{"compound": "YInSe2", "space_group": "R3m", "method": "PBEsol", "remark": "without LO-TO splitting", "top zone-centre optical mode [cm^-1]": 197}
{"compound": "ordered MgTe0.5S0.5", "space_group": "Cm", "method": "r2SCAN", "bulk elastic modulus [GPa]": 46}
{"compound": "In6NP5", "space_group": "Pmm2", "method": "HISS", "calculated maximum gap around the Fermi energy [eV]": 0.694, "calculated highest occupied to lowest unoccupied eigenvalue gap [eV]": 0.694}
{"compound": "Sc4BiSb2", "space_group": "I-42d", "system": "neutral bismuth-site vacancy (VBi), 28 atoms per supercell", "method": "HSE06", "near-Fermi-level density of states (DOS, window half-width ≈ 0.4 eV) [states/eV per atom]": 0.904}
{"compound": "Pt2PdAl", "space_group": "P4/mbm", "system": "neutral antisite palladium on the aluminum sublattice (PdAl), 32 atoms per supercell", "method": "r2SCAN", "mean outward relaxation of the nearest neighbours around the defect [Å]": 0.077, "maximum atomic displacement in the host lattice [Å]": 0.110}
{"compound": "V2Ti2O7(010) slab", "space_group": "P-1", "system": "5.0 Å thick film", "method": "PBEsol", "maximum local spin moment [Bohr magnetons]": 1.320}
{"compound": "Sb2SSeTe", "space_group": "C2/m", "system": "sheet, 2 layers", "method": "rVV10", "remark": "doubtful: the gap is so narrow that the bands may be inverted", "harmonic average of the effective mass of holes over crystal directions [m_0]": 0.258}
{"compound": "HgAl2S4", "space_group": "I-4", "system": "Ge substituting for Al (site 2 of 2), 1 in 16", "method": "MACE-MPA-0+D3(BJ) (machine-learned potential)", "ΔE_sub [eV]": 2.3}